DFT results

| Formula | System | Functional | Result |
|---|---|---|---|
| the reactant complex of the gas-phase protolysis WCl5 + (CH3)2NNH2 → W(CH3N(CH3)NH)Cl4 + HCl | doublet | ωB97X-D3(BJ) | ΔS(298 K, 1 bar) relative to separated reactants -186.1 J/(mol K); total Hirshfeld charge of the reactant 1 fragment -0.25 e; excess of spin-up over spin-down electrons on the first reactant's atoms 0.98 |
| reactant complex for Al(CH₃)₃ + Si(OH)₂(OSiH₃)₂ → Al(OSi(OH)(OSiH₃)₂)(CH₃)₂ + CH₄ in the gas phase | singlet; second reactant: a molecular model of a geminal silanol; surface modeled: silica | ωB97X-D3(BJ) | ΔS(298 K, 1 bar) relative to separated reactants -194.4 J/(mol K); total Hirshfeld charge of the reactant 1 fragment -0.23 e |